Calculated properties

At the Boltzmann equation in r²SCAN level, delafossite CuRhO2 (temperature: 100) shows a Tr(κL)/3 at 100 K from DFT (r2SCAN) and the Boltzmann transport equation of 385.46 W/(m·K), a lowest directional κL at 100 K (r2SCAN, phonon BTE) of 348.79 W/(m·K), a κL anisotropy (max/min) at 100 K from the r²SCAN phonon BTE of 1.16, an average phonon linewidth-to-frequency ratio at 100 K from the Boltzmann transport equation with r2SCAN of 0.08 % and a fraction of the phonon thermal conductivity carried by interband tunneling at 100 K (r2SCAN BTE) of 0.03 %.